First-principles data

Task: estimate the DD-PBE0 on HSE06 geometries result for the Hg_Si defect in α-quartz SiO2 (charge -1, spin 1/2, about C2 symmetry, nucleus: Hg with 4 O at 1.98 to 2.20 Å, part of the defect and with the most spin) (remark: the isotropic part lacks core polarization).
Answer: isotropic ¹⁹⁹Hg hyperfine coupling a -511 MHz and anisotropic ¹⁹⁹Hg hyperfine constant b (A∥ = a + 2b) 118 MHz

Q: What does HSE06 on r2SCAN geometries give for O interstitial at the vacancy-type Frank partial in cubic Si (Fd-3m, no. 227) (Burgers vector 1/3⟨111⟩, line along ⟨110⟩, fault plane (111), core structure: 5/7 ring, with every atom fourfold, one defect per 15.4 Å of line) (remark: not checked against measurements)?
A: The stable q (core site, EF − EV = Eg/2) is 0.00 e and the thermodynamically stable defect charge state in bulk, midgap Fermi level is 0.00 e.

Q: What does DFT (r2SCAN) give for wurtzite Al0.67Sc0.33N co-doped with Zn (2.08% of cation sites) and Si (2.08% of cation sites) (unstressed, one Al30Sc16SiZnN48 SQS, +P to −P along the lowest unconstrained path located, 48 f.u. switched) (remark: not checked against measurements)?
A: The energy barrier for polarization reversal is 59.7 meV per formula unit.

Q: What does PBEsol on HSE06 geometries give for the C_O–N_O pair in orthorhombic HfO2 (Pca21, no. 29) (charge 0, spin 1/2, on the O site with 4 Hf at a mean 2.18 Å and the O site with 4 Hf at a mean 2.18 Å, about C1 symmetry, nucleus: Hf with 6 O at 2.07 to 2.22 Å and 1 C at 2.37 Å, 2.37 Å from the atom with the most spin) (remark: the electron may be partly the host's own; the isotropic part lacks core polarization)?
A: The ¹⁷⁷Hf isotropic hyperfine parameter a_iso is 66.6 MHz and the dipolar ¹⁷⁷Hf hyperfine coupling constant T (A∥ = a_iso + 2T) is 5.68 MHz.

Task: estimate the DFT (PBEsol) result for the La_C defect in 4H-SiC (4H polytype, C site of h type, +2 charge state, 1 unpaired electron, La moved off the substitutional position) (remark: from a small supercell, whose images affect the defect strongly).
Answer: interatomic distance between La and the 4th nearest of the silicon atoms neighboring it or its starting position 2.72 Å and interatomic distance between La and the 4th nearest of the carbon atoms neighboring it or its starting position 2.73 Å

Q: What does r2SCAN with HSE06 band edges give for the Ce_Al defect in monoclinic ordered Ga0.125Al0.875N (Cm, no. 8) (chemically ordered alloy, 4b site, 4 N neighbors, mean bond length 1.89 Å) (remark: less sure for a partly filled d or f shell; the host's gap may be too narrow; not checked against measurements)?
A: The (0/1+) CTL above the VBM is 2.96 eV and the donor ionization energy (0/1+) is 2.27 eV.

Task: estimate the ωB97M-V/C-PCM//B3LYP-D4 result for the aqueous cleavage of the Ge-Ge bond of GeH(GeH3)(OH)-GeH3 (a cluster model of germanium) by water (helped by NH3) (3 further explicit waters, etchant at 1 mol/L, associative path) (remark: this method missed its lab check).
Answer: ΔG(separated reactants → reactant complex) at 25 °C 25.3 kJ/mol, ΔG(INT1, adduct) at 25 °C relative to separated reactants 59.0 kJ/mol, Gibbs free energy of TS2 (Ge–Ge bond cleavage) relative to the separated reactants at 25 °C 101.2 kJ/mol, ΔG(separated reactants → Int2) at 25 °C, with the bond cleaved and a new substituent on the central atom 86.9 kJ/mol, TS3 free energy referenced to the free reactants (H transfer, 25 °C) 115.7 kJ/mol and Gibbs energy ΔG of the post-reactive complex relative to the reactants at infinite separation (25 °C) 20.0 kJ/mol

Q: What does RPBE//r2SCAN+rVV10 give for the etch step CF4(g) → CF3 (on 3 W) + F (on 1 W) (CF4 breaking its C-F bond) on adsorbate-free WC(0001) ending in a top layer of W (0.88 nm^2 surface supercell) (remark: not checked against measurements)?
A: The adsorption energy before reaction (negative if bound) is 0.17 eV, the energy of reaction, separated reactants to product is -0.29 eV and the net energy change ΔE from infinitely separated reactants to the lowest-energy product structure found for the same dissociation (whether or not bonded as in the equation) is -0.45 eV.

Task: estimate the rev-vdW-DF2 on r2SCAN+rVV10 geometries result for one triplet O2 molecule in CaMgSi2O6 in non-crystalline form (at one cell's bottleneck, in a ring of 1 Ca, 5 Si and 6 O atoms, centred 1.24 Å from the nearest atom of the undisturbed glass, closest contact O to Ca 2.34 Å) (remark: not checked against measurements; a learned potential made the glass; bonds of the glass change; the search can miss sites where the gas takes an electron or reacts; a lower path may be missing).
Answer: permeation barrier (highest point on the lowest-barrier path through the glass, relative to the free gas) 2.40 eV and diffusion activation energy ED (maximum along the most favourable pathway through the glass, measured from the most stable site) 1.83 eV

Task: estimate the ωB97M-V//ωB97X-D3(BJ) result for the gas-phase oxidative addition Rh[MeNC(Me)NMe](CO) + CH3CH2I → Rh[MeNC(Me)NMe](C2H5)I(CO) (Me-amd: N,N'-dimethylacetamidinate).
Answer: transmission coefficient κ (Eckart tunneling, highest TS, 100 °C) 1, transmission coefficient κ (Eckart tunneling, highest TS, 200 °C) 1, transmission coefficient κ (Eckart tunneling, highest TS, 300 °C) 1 and transmission coefficient κ (Eckart tunneling, highest TS, 400 °C) 1

Q: What does DFT (r2SCAN) give for a Ga vacancy with added 3 H near the interface of amorphous Al2O3 on β-Ga2O3(-201) (β-Ga2O3, d = 2.3 Å from interface 1) (remark: one site in one model; not checked against measurements)?
A: The binding energy (positive if bound) relative to 3 separate atoms of interstitial H 4.3 Å into the β-Ga2O3 (Fermi level at mid-gap of β-Ga2O3) is 5.35 eV and the binding energy (positive if bound) relative to 3 separate atoms of interstitial H 4.3 Å into the β-Ga2O3 (Fermi level at the CBM of β-Ga2O3) is 5.35 eV.

Task: estimate the RPBE//rev-vdW-DF2 result for SiH3N(CH3)2* ⟶ N(CH3)2* + SiH3* on Co/Si-terminated CoSi(100) with a CO areal density of 3.4 per nm² (cell cross-section 1.17 nm^2) (remark: only an estimate, as no saddle converged; the clean surface's value is doubtful).
Answer: difference in gas-referenced transition-state energy between the covered and clean surfaces (covered − clean) 0.05 eV

Q: What does r2SCAN on r2SCAN+rVV10 geometries give for 2H-WS2 (space group P63/mmc) with Sb replacing 2.08% of the S atoms (7.7×10²⁰ cm⁻³) (neutral dopants periodically arranged in the layered bulk, cell fixed to the undoped r2SCAN+rVV10 one, spin-orbit interaction omitted) (remark: the same calculation in HSE06 missed its lab check)?
A: The calculated Eg(doped) − Eg(undoped), taken between host-like band edges is -0.067 eV.

Q: What does LAK on r2SCAN geometries give for an O atom (bonded to 3 In and 1 Zn; 3.05 Å from the defect) at an O vacancy with one H 3.8 Å away (charge -1; as H on metal; the missing O was bonded to 3 In and 1 Zn; the metals nearest to the vacant site are Zn at 1.8 Å, In at 1.8 Å, In at 2.2 Å, Zn at 2.9 Å and In at 3.2 Å) in a-In-Zn-O (cation ratio In:Zn = 2:1) (remark: such values missed their lab check; a learned potential made the glass; it may ionize in a larger cell; metals trap two of the electrons, and in HSE06 such forms are almost never as stable as charge +1; the sign means little, as η is near 1)?
A: The nuclear quadrupole coupling constant C_Q of ¹⁷O is -1.85 MHz.

Q: What does PBE0-D3(BJ) on r2SCAN+rVV10 geometries give for one NH3 molecule in GeSe2 in non-crystalline form (lowest-energy interstitial site of one cell, centre 2.79 Å from the nearest pristine host atom, shortest contact with the host N···Ge 1.99 Å) (remark: not checked against measurements; a learned potential made the glass; bonds of the glass change)?
A: The E(host + dissolved gas) − E(host) − E(free gas) is -1.22 eV.

Task: estimate the r2SCAN+rVV10 result for a free-standing (01-11) film of 6 cation layers cut from hexagonal (P-3m1) La2O3 (Miller indices referred to a 3.9 × 3.9 × 6.1 Å cell, 2×1 surface cell, 3 NH3 adsorbed per 55 Å² cell on each surface) (remark: not checked against measurements).
Answer: layer-averaged cation Bader charge (cation layer 1 from the surface, mean of top and bottom) 2.10 e, layer-averaged cation Bader charge (cation layer 2 from the surface, mean of top and bottom) 2.08 e and layer-averaged cation Bader charge (cation layer 3 from the surface, mean of top and bottom) 2.08 e

Q: What does r2SCAN+rVV10 give for the ligand transfer F* + Sn(acac)2 → acac* + SnF(acac), which hands acac to the added Hf atom (originally bonded to 6 F) on HfF4(100) with one added HfF4 unit (1.52 nm^2 surface supercell) (remark: this method missed its lab check on barriers; a lower path may exist; a more strongly bound state lies off this path)?
A: The overall barrier including desorption (largest rise from any state to a later one) is 1.48 eV.

Q: What does RPBE give for a dangling bond on a Ge atom back-bonded to two Ge and one Si, near the interface between SiO2 and unstrained Si0.25Ge0.75(001) (0.5 Å into the Si0.25Ge0.75 from interface 2, total charge 0, reaction: Ge• + H2O → Ge-OH + H) (remark: one path at one site in one model; the released atom ends up bonded, not free; an end point may not be fully relaxed; more than one step, with one saddle converged; not checked against measurements)?
A: The ETS − EIS is 1.97 eV.

Q: What does DD-PBE0 on r2SCAN geometries give for Al interstitial in a-La2Hf2O7 (q = +1, mean over supercells) (remark: not checked against measurements; a learned potential made the glass; charge or spin leaves the guest in some cells; a lower path may be missing)?
A: The diffusion barrier for 10 Å of travel starting at the global-minimum site is 2.53 eV.

Task: estimate the r2SCAN molecular dynamics result for one impact of a neutral 35 eV Ar atom on Mo(110)-(2×1)-O, 0.5 ML O in threefold hollow sites (perpendicular incidence, target point 0.1 Å from the highest Mo, line 1.77 Å from O lying 1.1 Å above the top and 1.78 Å from O lying 1.1 Å above the top, substrate at 0 K) (remark: not checked against measurements; one trajectory, not a mean).
Answer: KE of reflected Ar 10.70 eV, kinetic energy of reflected argon normalised to its impact energy (E/E0) 30.6 %, θ_out of reflected Ar w.r.t. the surface normal 40 deg and angular deflection of the scattered argon from its initial direction 140 deg

Task: estimate the harmonic transition-state theory on optB88-vdW//rev-vdW-DF2 result for NH3* → NH2* + H* on Ru(0001) already carrying 2.9 × 10¹⁴ CH2CHCH2/cm² (cell cross-section 1.02 nm^2) (remark: the same calculation in rev-vdW-DF2 missed its lab check on clean surfaces' barriers).
Answer: log10 of the forward rate coefficient in s⁻¹ at 200 °C 4.5, log10 of the forward rate coefficient in s⁻¹ at 300 °C 6.1, log10 of the forward rate coefficient in s⁻¹ at 400 °C 7.2 and 300 °C reverse rate constant per site at unit coverages, log10(k/s⁻¹) 1.8

Q: What does hybrid DFT (HSE06) give for Ga on Ge's site next to a vacancy of Ge in diamond-cubic Ge (Fd-3m) (at the measured lattice, charge 0, spin 1/2, about Cs symmetry) (remark: sensitive to the k-mesh)?
A: The summed spin population Σρ(Ga) is 0.00 electrons and the summed spin population Σρ(Ge) is 1.00 electrons.

Q: What does r2SCAN with a full core hole give for an O atom (neighbours In at 2.05 Å (which has 5 O), In at 2.08 Å (5 O), In at 2.12 Å (6 O)) in a-In-Ga-O (cation ratio In:Ga = 3:1) (no defects, quench #5, broadening = 1 eV, energy calibrated to expt. ZnO peak) (remark: such values missed their lab check; a learned potential made the glass)?
A: The O K-edge absorption onset at a cross section of 0.25 Mb is 531.61 eV, the spectral centroid Ec of the oxygen K-edge absorption in the range 528 to 548 eV is 538.32 eV, the X-ray absorption peak energy Ep (O K edge, 1st of 4 peaks) is 533.6 eV, the O K-edge photoabsorption peak location (no. 2 of 4) is 536.2 eV, the O K-edge XANES peak position (peak 3 of 4) is 540.6 eV and the position of the 4th of 4 absorption peaks at the O K edge is 543.4 eV.

Q: What does DFT (r2SCAN) give for cleavage through a sheet of In on Cu sites in the (111) plane of Cu (Fm-3m) (4.52 In per nm² or 1 per 4 primitive cells of the plane, neutral cell, cut between atomic planes 2.06 Å apart, with In in the crystal before cleaving) (remark: estimated from the stress that remains)?
A: The dilation normal to the plane of the sheet is 0.23 Å.